Q: What does vdW-DF2 give for Pd6BBi2(111) (#225) (9.6-Å-thick slab) (remark: doubtful: it includes the strain energy of another functional's geometry)?
A: The surface energy σ is 0.5 J/m^2.

Task: estimate the DFT (r2SCAN) result for a (101)-oriented surface of rhenium chromium oxide (ReCr2O6) (#136) (8.0-Å-thick slab).
Answer: surface energy σ 1.6 J/m^2

Q: What does DFT-PBEsol give for the (110) surface of Mn3Fe4Co2Ni (Pmmm) (8.0 Å film) (remark: doubtful)?
A: The surface energy σ is 2.9 J/m^2.

Q: What does PET-OMat-S (machine-learned potential) give for a (10-10)-oriented surface of Mg3Y3CuZn2 intermetallic (#189) (6.4-Å-thick slab)?
A: The surface energy σ is 1.1 J/m^2.